1. CrPd5Te in P4/mmm, at 8 GPa: PBEsol+DMFT largest lasting magnetic moment of any d shell in the paramagnetic regime 4.344 Bohr magnetons, instantaneous d-shell moment (maximum over sites) 4.430 Bohr magnetons
2. FeCo2Rh in C2/m: r2SCAN average DOS within approximately ±0.2 eV of the Fermi level 0.718 states/eV per atom, Fermi velocity averaged over the Fermi surface 3.753 10⁵ m/s, spin polarization near EF -62.63 %, highest spin moment of any atom 3.117 Bohr magnetons
3. Ge4SiC3 in P-6m2: LDA calculated bandgap energy 0.22 eV
4. tetragonal NiGe in I4/mmm: HSE06 (remark: doubtful: it includes the strain energy of another functional's geometry) E − E(P213) -18.66 meV per atom
5. Mg3MnO4 in Pmmm: r2SCAN E_f -2.68 eV/atom
6. monoclinic NbTaAl2O8 in Cm, biaxially strained by -3% in the (100) plane: r2SCAN (remark: doubtful) electron effective mass 4.50 m0
7. hexagonal AlAu2Ca in P63/mmc: HSE06 average DOS within approximately ±0.2 eV of the Fermi level 0.274 states/eV per atom
8. Ba2CuAgSb2 in P-6m2, +2% uniaxial strain along [11-20], other dimensions held: r2SCAN mean NN distance 3.029 angstrom, minimum first-shell coordination distance d_min of Ag 2.755 angstrom, largest Ag–ligand distance in the first coordination shell 2.773 angstrom
9. hexagonal Hf3GeN2 in P63/mmc: MACE-MPA-0 (machine-learned potential) G_VRH 91.47 GPa, VRH Young's modulus 237.1 GPa, elastic stiffness constant C11 301.7 GPa, elastic stiffness constant C12 132.3 GPa, elastic stiffness constant C13 150.1 GPa, elastic stiffness constant C33 274.2 GPa
10. VPt3Se4Te4 in P3m1, no spin: HSE06+D3(BJ) (remark: doubtful: it includes the strain energy of another functional's geometry) ΔE with respect to the FM-initialized state 998.4 meV per V atom
11. MgZnSSe in Pm, -0.8% biaxial strain in the (001) plane: PBEsol static dielectric constant 8.3
12. tetragonal Ni2CoMgB in P4/mmm: LDA E_f -0.25 eV/atom
13. tetragonal IrFe7 in P4/mmm: PET-OMat-S (machine-learned potential) elastic stiffness constant C44 105.2 GPa, νH 0.258, longitudinal acoustic velocity (polycrystalline average) 5.106 km/s, shear sound speed (polycrystalline) 2.916 km/s, Debye temperature from elastic wave velocities 419.6 K
14. In6AlAs2Sb5 in Cm: r2SCAN unit cell dimension a 14.86 angstrom, lattice parameter b 4.512 angstrom, lattice parameter c 13.54 angstrom, calculated density 5.420 g/cc, mean NN distance 2.705 angstrom, angle between the a and c axes of the conventional cell 95.77 deg
15. trigonal Bi2ThLi2 in P-3m1, pressurized to 3 GPa: r2SCAN volume 26.8 A^3/atom
16. trigonal In2B4PSb5 in P3m1, biaxially strained by -1.5% in the (0001) plane: LDA average DOS within approximately ±0.4 eV of the Fermi level 0.323 states/eV per atom
17. tetragonal ScSbS in P4/nmm, uniaxial [001] strain of +1.5%: r2SCAN unit cell dimension a 3.984 angstrom, lattice parameter c 8.337 angstrom, calculated density 4.989 g/cc, mean NN distance 2.654 angstrom, minimum first-shell coordination distance d_min of Sc 2.572 angstrom, largest Sc–ligand distance in the first coordination shell 3.282 angstrom
18. orthorhombic VLaO3 in Imma, in the unit cell of LaCrO3: r2SCAN magnetic moment 0.00 μB per atom
19. trigonal NiSb4Te7 in P-3m1: optPBE-vdW calculated bandgap energy 0.00 eV
20. Ti4PtAl5 in P4/mmm: PBEsol average DOS within approximately ±0.2 eV of the Fermi level 0.734 states/eV per atom
21. Al7PAs6 in R3m: PBEsol calculated min. direct gap 1.930 eV
22. tetragonal CrSrS2 in P4/nmm: LDA magnetic moment 0.88 μB per atom
23. rhombohedral Cr7Nb6 in R-3m: r2SCAN calculated density 8.033 g/cc, mean NN distance 2.579 angstrom, unit cell dimension a 4.899 angstrom, lattice parameter c 27.50 angstrom, average distance from the Cr site to its first coordination shell 2.673 angstrom
24. trigonal TiNa2N2 in P-3m1, in the unit cell of Cu2TiN2: PET-MAD-S 1.6 (machine-learned potential) νH 0.273, longitudinal acoustic velocity (polycrystalline average) 6.354 km/s, shear sound speed (polycrystalline) 3.550 km/s, Debye temperature from elastic wave velocities 544.7 K
25. tetragonal PdLaAs in I41md: MACE-MPA-0 (machine-learned potential) volume 23.1 A^3/atom
26. orthorhombic TiWHf2O8 in C222: PET-OMat-S (machine-learned potential) (remark: without LO-TO splitting) ω_max(Γ) 807 cm^-1
27. orthorhombic Ir2FeCr in Pmmm: PBEsol volume 12.7 A^3/atom
28. tetragonal SnNiFe2 in P4/mmm: HSE06 (remark: without LO-TO splitting) ω_max(Γ) 251 cm^-1
29. NbS2 in P-6m2: GFN1-xTB (tight binding) (remark: doubtful: it relaxed to a cell whose proportions differ from the given one's by over 8%) average DOS within approximately ±0.4 eV of the Fermi level 1.008 states/eV per atom
30. MgAu5P in P4/mmm: PBEsol+D3(BJ) E_f -0.15 eV/atom
31. tetragonal Sn2HgMgAs4 in I-4: WC volume 28.5 A^3/atom
32. Ge4S2SeTe in R3m, R3m order with 20% unlike pairs: PBEsol (remark: doubtful: it relaxed to a cell whose proportions differ from the given one's by over 8%) volume 21.5 A^3/atom